compound & space group & method & result \\
\hline
Ir2TaZr & P4/mmm & PET-OMAD-S (machine-learned potential) & c44 76.62 GPa; Poisson's ratio from the Hill-averaged bulk and shear moduli 0.348; polycrystalline longitudinal sound velocity 4.396 km s⁻¹; polycrystalline transverse sound velocity 2.121 km s⁻¹; Debye temperature from elastic constants 279.5 K \\
Ni2SiZr & P6_3/mmc & MACE-MPA-0 (machine-learned potential) & c44 95.30 GPa; Poisson's ratio from the Hill-averaged bulk and shear moduli 0.271; polycrystalline longitudinal sound velocity 6.534 km s⁻¹; polycrystalline transverse sound velocity 3.664 km s⁻¹; Debye temperature from elastic constants 503.7 K \\
beta-NaS & - & LDA & c44 16.35 GPa; Poisson's ratio from the Hill-averaged bulk and shear moduli 0.275; polycrystalline longitudinal sound velocity 4.969 km s⁻¹; polycrystalline transverse sound velocity 2.768 km s⁻¹; Debye temperature from elastic constants 335.1 K \\
AlGeO3 & P-31m & MACE-MPA-0 (machine-learned potential) & c44 47.47 GPa; Poisson's ratio from the Hill-averaged bulk and shear moduli 0.289; polycrystalline longitudinal sound velocity 7.637 km s⁻¹; polycrystalline transverse sound velocity 4.162 km s⁻¹; Debye temperature from elastic constants 600.8 K \\
CuScY & P4/nmm & PET-OMAD-S (machine-learned potential) & c44 25.47 GPa; Poisson's ratio from the Hill-averaged bulk and shear moduli 0.329; polycrystalline longitudinal sound velocity 4.429 km s⁻¹; polycrystalline transverse sound velocity 2.237 km s⁻¹; Debye temperature from elastic constants 267.0 K \\
LaMnO6Sb & P312 & SevenNet-l3i5 (machine-learned potential) & c44 47.63 GPa; Poisson's ratio from the Hill-averaged bulk and shear moduli 0.333; polycrystalline longitudinal sound velocity 5.921 km s⁻¹; polycrystalline transverse sound velocity 2.966 km s⁻¹; Debye temperature from elastic constants 414.8 K \\
C2NbTaTi2 & P3m1 & PET-OMat-S (machine-learned potential) & c44 30.58 GPa; Poisson's ratio from the Hill-averaged bulk and shear moduli 0.334 \\
Y2RuNi & P4/mmm & PBEsol & c44 39.24 GPa; Poisson's ratio from the Hill-averaged bulk and shear moduli 0.308; polycrystalline longitudinal sound velocity 4.783 km s⁻¹; polycrystalline transverse sound velocity 2.521 km s⁻¹; Debye temperature from elastic constants 315.9 K \\
Mg3Y3PtSi2 & P-62m & PET-OMat-S (machine-learned potential) & c44 63.05 GPa; Poisson's ratio from the Hill-averaged bulk and shear moduli 0.223; polycrystalline longitudinal sound velocity 5.382 km s⁻¹; polycrystalline transverse sound velocity 3.213 km s⁻¹; Debye temperature from elastic constants 381.3 K \\
LiAgGa2S4 & I-4 & PET-OMAD-S+D3(BJ) (machine-learned potential) & c44 28.33 GPa; highest Gamma-point phonon wavenumber of the calculated cell 406.3 1/cm; Poisson's ratio from the Hill-averaged bulk and shear moduli 0.345; polycrystalline longitudinal sound velocity 4.672 km s⁻¹; polycrystalline transverse sound velocity 2.270 km s⁻¹; Debye temperature from elastic constants 281.8 K \\
CuSe2Ti6 & P-62m & SevenNet-0 (machine-learned potential) & c44 33.00 GPa; highest Gamma-point phonon wavenumber of the calculated cell 223.0 1/cm; Poisson's ratio from the Hill-averaged bulk and shear moduli 0.391; polycrystalline longitudinal sound velocity 4.693 km s⁻¹; polycrystalline transverse sound velocity 1.984 km s⁻¹; Debye temperature from elastic constants 265.0 K \\
CdP2Pb & I-42d & PBEsol & c44 34.35 GPa; highest Gamma-point phonon wavenumber of the calculated cell 306.6 1/cm; Poisson's ratio from the Hill-averaged bulk and shear moduli 0.308; polycrystalline longitudinal sound velocity 3.892 km s⁻¹; polycrystalline transverse sound velocity 2.049 km s⁻¹; Debye temperature from elastic constants 228.6 K \\
BMgMnY2 & P4/mmm & MACE-MPA-0 (machine-learned potential) & c44 30.43 GPa; Poisson's ratio from the Hill-averaged bulk and shear moduli 0.233; polycrystalline longitudinal sound velocity 4.356 km s⁻¹; polycrystalline transverse sound velocity 2.570 km s⁻¹; Debye temperature from elastic constants 307.4 K \\
AgAuCs2Te2 & P-6m2 & PET-MAD-S 1.6 (machine-learned potential) & c44 12.45 GPa; Poisson's ratio from the Hill-averaged bulk and shear moduli 0.268; polycrystalline longitudinal sound velocity 2.678 km s⁻¹; polycrystalline transverse sound velocity 1.507 km s⁻¹; Debye temperature from elastic constants 149.6 K \\
BaAuO2 & P63/mmc & MACE-MPA-0 (machine-learned potential) & c44 7.22 GPa; Poisson's ratio from the Hill-averaged bulk and shear moduli 0.359; polycrystalline longitudinal sound velocity 3.024 km s⁻¹; polycrystalline transverse sound velocity 1.417 km s⁻¹; Debye temperature from elastic constants 164.8 K \\
At3KRb2 & P-3m1 & PET-MAD-S 1.6 (machine-learned potential) & c44 6.81 GPa; Poisson's ratio from the Hill-averaged bulk and shear moduli 0.377; polycrystalline longitudinal sound velocity 1.692 km s⁻¹; polycrystalline transverse sound velocity 0.752 km s⁻¹; Debye temperature from elastic constants 66.55 K \\
Lu6IrO12 & R-3 & HSE06 & c44 83.35 GPa; highest spin magnetic moment among all atomic sites 1.495 μB; Poisson's ratio from the Hill-averaged bulk and shear moduli 0.306; polycrystalline longitudinal sound velocity 5.124 km s⁻¹; polycrystalline transverse sound velocity 2.708 km s⁻¹; Debye temperature from elastic constants 385.0 K \\
Ti5Mo3Al4N4 & P3m1 & PET-OMat-S (machine-learned potential) & c44 116.3 GPa; Poisson's ratio from the Hill-averaged bulk and shear moduli 0.238 \\
Co5Ta4 & I4/mmm & SevenNet-0 (machine-learned potential) & c44 61.73 GPa; Poisson's ratio from the Hill-averaged bulk and shear moduli 0.389; polycrystalline longitudinal sound velocity 4.723 km s⁻¹; polycrystalline transverse sound velocity 2.013 km s⁻¹; Debye temperature from elastic constants 284.0 K \\
Mn3Si4 & I4/mmm & MACE-MPA-0 (machine-learned potential) & c44 30.91 GPa; Poisson's ratio from the Hill-averaged bulk and shear moduli 0.339; polycrystalline longitudinal sound velocity 6.218 km s⁻¹; polycrystalline transverse sound velocity 3.069 km s⁻¹; Debye temperature from elastic constants 460.9 K \\
CdGe2OS6Sr2 & P-42_1m & r2SCAN & c44 14.71 GPa; Poisson's ratio from the Hill-averaged bulk and shear moduli 0.315; polycrystalline longitudinal sound velocity 4.379 km s⁻¹; polycrystalline transverse sound velocity 2.276 km s⁻¹; Debye temperature from elastic constants 261.8 K \\
LiFePb2O6 & R3 & SevenNet-0 (machine-learned potential) & c44 37.76 GPa; Poisson's ratio from the Hill-averaged bulk and shear moduli 0.268; polycrystalline longitudinal sound velocity 4.117 km s⁻¹; polycrystalline transverse sound velocity 2.318 km s⁻¹; Debye temperature from elastic constants 329.5 K \\
NbRuNiAl & I-4m2 & PET-OMat-S (machine-learned potential) & c44 83.42 GPa; Poisson's ratio from the Hill-averaged bulk and shear moduli 0.363; polycrystalline longitudinal sound velocity 5.810 km s⁻¹; polycrystalline transverse sound velocity 2.692 km s⁻¹; Debye temperature from elastic constants 372.0 K \\
CoMg3Zn5 & P-62m & PET-OMat-S (machine-learned potential) & c44 35.11 GPa; highest Gamma-point phonon wavenumber of the calculated cell 247.0 1/cm; enthalpy of mixing ΔH_mix from the P-62m end members CoZn8 and CoMg8 -96.86 meV/atom; Poisson's ratio from the Hill-averaged bulk and shear moduli 0.289; polycrystalline longitudinal sound velocity 4.469 km s⁻¹; polycrystalline transverse sound velocity 2.436 km s⁻¹ \\